First-principles data

1. ZnCu2GeS4 (Ama2), +1.5% (100) biaxial strain: PET-OMat-S (machine-learned potential) cell volume per atom 20 Å³/atom
2. VMnFeGa (#216), +1.2% strain applied along the [111] axis: DFT (PBEsol) DOS near E$_{F}$ (about ±0.2 eV) 0.696 states/eV per atom, avg. Fermi velocity v$_{F}$ 1.921 10⁵ m/s, spin polarization near E$_{F}$ -81.85 %, maximum site-projected spin moment 0.823 Bohr magnetons, magnetocrystalline anisotropy energy (positive for an easy axis) 0.002 meV atom⁻¹, K$_{MCA}$ (> 0 for an easy axis) 0.029 MJ/m³
3. Pb$_{2}$Hg$_{2}$SSe$_{3}$ (#160): DFT (r2SCAN) electron effective mass m* 0.12 m₀
4. HfCo6Ge6 (P6/mmm), -1.6% biaxial strain in the (10-10) plane: r²SCAN+rVV10 DOS near E$_{F}$ (about ±0.4 eV) 0.550 states/eV per atom
5. LiTaTe$_{2}$ (#194): WC computed E$_{g}$ 0.6 eV
6. VCd3 (Pm-3m), on the lattice of NbCd3: LAK total magnetic moment per atom 0.8 Bohr magnetons per atom
7. CoNiAlSi2 (Pm): SevenNet-0 (machine-learned potential) heat of formation -0.5 eV per atom
8. TaRhCoZn (#216): PET-OMat-S (machine-learned potential) cell volume per atom 14 Å³/atom